- RbCo3O6 (C2/m), -1% biaxial strain in the (010) plane: BEEF-vdW DOS near E_F (about ±0.2 eV) 0.661 states/eV per atom, near-E_F spin polarization -92.46 %, maximum local spin moment 0.530 Bohr magnetons
- B2 NiHf (Pm-3m): r2SCAN DOS near E_F (about ±0.2 eV) 0.816 states/eV per atom, average Fermi velocity 5.056 10⁵ m/s, energy per atom referenced to the P31m structure 6.880 meV atom⁻¹
- AlB3NP3 (Pm): BEEF-vdW DOS near E_F (about ±0.2 eV) 0.071 states/eV per atom
- orthorhombic Ni3Cr (Pmmm), +1% (001) biaxial strain: optB86b-vdW (remark: doubtful: the cells may be in different spin or electronic states, so their differences needn't come from the stated change) DOS near E_F (about ±0.2 eV) 1.328 states/eV per atom
- tetragonal Ag2Ta5W (P-4m2): rMS-RPBEl DOS near E_F (about ±0.2 eV) 1.389 states/eV per atom
- tetragonal Al5CoNi4 (P4/mmm): LDA (VWN) (remark: doubtful) DOS near E_F (about ±0.2 eV) 0.461 states/eV per atom
- CoIr2Pd3 (R32): HSE06 (remark: doubtful: the cell isn't fully relaxed) DOS near E_F (about ±0.2 eV) 0.622 states/eV per atom, near-E_F spin polarization -47.37 %, maximum local spin moment 2.392 Bohr magnetons
- monoclinic PdY2Ge (P21/m): OFR2 DOS near E_F (about ±0.2 eV) 0.309 states/eV per atom
- orthorhombic Ag4Ni (Immm), using the AuAg4 cell parameters: optB86b-vdW DOS near E_F (about ±0.2 eV) 0.633 states/eV per atom
- tetragonal ZnAu3Y4 (P4/mmm), -2% (001) biaxial strain: HSE06 DOS near E_F (about ±0.2 eV) 0.483 states/eV per atom, direction-averaged in-plane stress σ_ip (positive for tension) -2.917 GPa
- cubic cobalt(II) oxide (Fm-3m), -1.6% (110) biaxial strain: LAK (remark: not the ground state) DOS near E_F (about ±0.2 eV) 1.597 states/eV per atom, average Fermi velocity 0.984 10⁵ m/s, near-E_F spin polarization -99.85 %, maximum local spin moment 2.701 Bohr magnetons; vs observed: unstrained CoO (rock salt, Fm-3m): ordered moment 3.8 μB (for Co)
- trigonal Ga2Au2CaSr (P-3m1), -3% [0001] uniaxial strain, lateral dimensions fixed: r2SCAN (remark: doubtful: the k-mesh, or the interpolation on it, may be too coarse) DOS near E_F (about ±0.2 eV) 0.517 states/eV per atom
- orthorhombic Fe2MnSi3 (Cmmm): HSE12s DOS near E_F (about ±0.2 eV) 0.352 states/eV per atom, near-E_F spin polarization 16.80 %, maximum local spin moment 3.240 Bohr magnetons
- tetragonal Li3SbS4 (lithium thioantimonate) (I4/mmm): LAK DOS near E_F (about ±0.2 eV) 0.419 states/eV per atom
- tetragonal Sc4BAs2 (I4/mmm): optB88-vdW DOS near E_F (about ±0.2 eV) 0.638 states/eV per atom
- orthorhombic Al2In2NAs3 (Pmm2), +2% [001] uniaxial strain: mBEEF DOS near E_F (about ±0.2 eV) 0.022 states/eV per atom
- CdAsP (C2), at 1 GPa: HSE06 DOS near E_F (about ±0.2 eV) 0.238 states/eV per atom
- monoclinic Hf2VSeS5 (Cm): LDA DOS near E_F (about ±0.2 eV) 0.477 states/eV per atom, near-E_F spin polarization 95.83 %, maximum local spin moment 0.979 Bohr magnetons
- monoclinic V5Hf (P2/m), using the TiV5 cell parameters: BEEF-vdW DOS near E_F (about ±0.2 eV) 1.704 states/eV per atom
- Pb3SiO (Pm-3m): LDA DOS near E_F (about ±0.2 eV) 0.235 states/eV per atom
- trigonal In2AuPd (P-3m1): HSE12s DOS near E_F (about ±0.2 eV) 0.365 states/eV per atom, average Fermi velocity 10.75 10⁵ m/s
- YPd5Al2 (I4/mmm), at 20 GPa: LAK DOS near E_F (about ±0.2 eV) 0.228 states/eV per atom
- La2FeIr4Ge3 (P-4m2): PBEsol (remark: not the ground state) DOS near E_F (about ±0.2 eV) 0.603 states/eV per atom, near-E_F spin polarization -17.04 %, shear modulus (VRH average) 58.91 GPa, Young's modulus (Voigt–Reuss–Hill average) 158.0 GPa, elastic stiffness coefficient c11 239.2 GPa, elastic stiffness coefficient c12 121.8 GPa
- BaNiO3 (Pm-3m): r2SCAN (remark: doubtful) DOS near E_F (about ±0.2 eV) 0.942 states/eV per atom
- cubic ZnCo2Fe (Fm-3m): HISS DOS near E_F (about ±0.2 eV) 0.362 states/eV per atom, near-E_F spin polarization -38.41 %, shear modulus (VRH average) 76.15 GPa, Young's modulus (Voigt–Reuss–Hill average) 189.2 GPa, elastic stiffness coefficient c11 181.7 GPa, elastic stiffness coefficient c12 92.60 GPa
- hexagonal MoAl2C2 (P-6m2): WC DOS near E_F (about ±0.2 eV) 0.413 states/eV per atom
- trigonal Al2Ni3PdTi2 (P3m1), +2% [1-100] uniaxial strain: r2SCAN DOS near E_F (about ±0.2 eV) 0.671 states/eV per atom, E_strained − E_unstrained 3.331 meV atom⁻¹, uniaxial stress (tension positive) 3.876 GPa
- hexagonal PtCo4Fe (P6/mmm): HISS DOS near E_F (about ±0.2 eV) 0.310 states/eV per atom, near-E_F spin polarization -38.02 %, maximum local spin moment 3.338 Bohr magnetons
- AlB2-type titanium diboride, +3.6% [11-20] uniaxial strain: v2-sregTM DOS near E_F (about ±0.2 eV) 0.134 states/eV per atom
- A15 Cr3Pt (Pm-3n), +0.75% biaxial strain in the (111) plane: r2SCAN DOS near E_F (about ±0.2 eV) 1.418 states/eV per atom, E_strained − E_unstrained 1.078 meV atom⁻¹, direction-averaged in-plane stress σ_ip (positive for tension) 1.903 GPa
- rhombohedral CrV2ZrC4 (R3m), using the ZrNb2CrC4 cell parameters: PBEsol DOS near E_F (about ±0.2 eV) 0.525 states/eV per atom, near-E_F spin polarization 7.96 %, maximum local spin moment 1.824 Bohr magnetons
- rhombohedral Ag6Co (R-3m): LDA DOS near E_F (about ±0.2 eV) 0.581 states/eV per atom, near-E_F spin polarization -52.28 %, maximum local spin moment 1.706 Bohr magnetons